- Sn9La2Mg (P4/mmm), neutral Mg on the La site, supercell size: 24 atoms: LDA electronic density of states near the Fermi level (within about 0.4 eV) 0.508 states/eV per atom
- Ga2IrTi5 (I4/mmm): PBEsol electronic density of states near the Fermi level (within about 0.4 eV) 0.826 states/eV per atom
- In5FeHf (Pmmm), neutral Hf on the Fe site, supercell size: 28 atoms: PBEsol electronic density of states near the Fermi level (within about 0.4 eV) 0.580 states/eV per atom, electron spin polarization in an energy window around E_F -15.30 %, total spin magnetic moment of the cell 2.031 Bohr magnetons, highest spin magnetic moment among all atomic sites 1.687 Bohr magnetons
- Ni2Nb3TaSi4 (Cm): PBEsol electronic density of states near the Fermi level (within about 0.4 eV) 0.335 states/eV per atom, G_Hill 135.4 GPa, aggregate Young's modulus Y (VRH) 336.8 GPa, maximum phonon frequency at Γ (simulation cell) 502.0 1/cm, mixing energy relative to Nb2NiSi2 and Ta2NiSi2 in the Immm structure -1.267 meV per atom, VRH Poisson's ratio 0.244
- Ga8Ni4Ca (C2/m), Pt replacing Ni, 1 out of 8: HSE06 electronic density of states near the Fermi level (within about 0.4 eV) 0.266 states/eV per atom
- Ru6YAs4 (P-6m2): r2SCAN (remark: doubtful: the average over energy may be far from the value at the Fermi level itself, and can even change the other way) electronic density of states near the Fermi level (within about 0.4 eV) 0.504 states/eV per atom
- GaZnAg (P3m1), Ge replacing Ga, 1 out of 9: WC (remark: doubtful) electronic density of states near the Fermi level (within about 0.4 eV) 0.336 states/eV per atom
- Hf2InSc3N6 (Pm), neutral Sc on the Hf site (site 1 of 2), supercell size: 24 atoms: PBEsol electronic density of states near the Fermi level (within about 0.4 eV) 0.163 states/eV per atom
- GaPt6Ba2Ge (R-3m), neutral Ge on the Pt site, supercell size: 30 atoms: PBEsol electronic density of states near the Fermi level (within about 0.4 eV) 0.397 states/eV per atom
- Al3Mg2B10 (P6/mmm), Ga replacing Al (site 1 of 2), dopant: Ga, 8.33%: HLE17 electronic density of states near the Fermi level (within about 0.4 eV) 0.095 states/eV per atom
- HfTaSnS6 (P3m1), neutral Ta vacancy, 36-atom cell: r2SCAN+D3(BJ) electronic density of states near the Fermi level (within about 0.4 eV) 0.190 states/eV per atom
- Al4Ni2HfY (Amm2), neutral Al on the Ni site (next to 6 Al and 3 Hf), supercell size: 32 atoms: r2SCAN+rVV10 electronic density of states near the Fermi level (within about 0.4 eV) 0.343 states/eV per atom
- TiZr4Hf2Sc (P4/mmm), neutral Ti interstitial, supercell size: 32 atoms: PBEsol electronic density of states near the Fermi level (within about 0.4 eV) 1.389 states/eV per atom
- Li (Immm): LDA electronic density of states near the Fermi level (within about 0.4 eV) 0.475 states/eV per atom
- NbMo2VSe8 (P-6m2), P replacing Se (site 4 of 4), 1 out of 24: r2SCAN+D3(BJ) (remark: doubtful) electronic density of states near the Fermi level (within about 0.4 eV) 0.247 states/eV per atom, electron spin polarization in an energy window around E_F 7.91 %, total spin magnetic moment of the cell 5.132 Bohr magnetons
- Ni3PtPd2FeMn (Pmmm): r2SCAN electronic density of states near the Fermi level (within about 0.4 eV) 0.532 states/eV per atom, electron spin polarization in an energy window around E_F -37.69 %, highest spin magnetic moment among all atomic sites 3.912 Bohr magnetons